| Compound | Space group | System | Functional | Result |
|---|---|---|---|---|
| Ti<sub>2</sub>Zr<sub>3</sub>HfN<sub>6</sub> | Amm2 | biaxially strained by -1.5% in the (001) plane | DFT-r2SCAN | maximum first-shell N–neighbour separation r<sub>max</sub> 2.394 Å; (001) out-of-plane strain 0.785 % |
| Ge<sub>2</sub>HfN<sub>4</sub> | Pm | biaxially strained by +3% in the (010) plane | DFT-PBEsol | maximum first-shell N–neighbour separation r<sub>max</sub> 2.139 Å; (010) out-of-plane strain -1.450 % |
| Sn2GeSi3N8 | Pm | -1.2% uniaxial strain along [001] | DFT-r2SCAN | maximum first-shell N–neighbour separation r<sub>max</sub> 2.030 Å |
| NbHfN<sub>2</sub> | Cm | biaxially strained by +1% in the (001) plane | DFT-r2SCAN | maximum first-shell N–neighbour separation r<sub>max</sub> 2.393 Å; (001) out-of-plane strain -0.717 % |